DFT results

At the PET-MAD-S 1.6 (machine-learned potential) level, SrSi₂ (space group Pnma, orthorhombic) shows a lowest zone-center optical phonon frequency (negative if imaginary) of 61.72 1/cm.
According to GGA-PBE, ordered Mg₀.₂₅Hg₀.₂₅Zn₀.₅O (space group P3m1, trigonal) (+2.25% shear strain between [0001] and [1-100]) has a lowest zone-center optical phonon frequency (negative if imaginary) of 24.25 1/cm.
At the GGA-PBEsol level, BaSrZr2O6 (space group Fm-3m) (on the lattice of BaSrRu2O6) shows an average nearest-neighbor distance of 2.136 Å and an average distance from the Zr site to its 6 nearest neighbors of 1.972 Å.
According to PET-OMAD-S (machine-learned potential), W3Hf5Si6Ge2 (space group Pmm2) (+1.2% uniaxial strain along [010]) has a volume per atom of 16.6 Å³ per atom.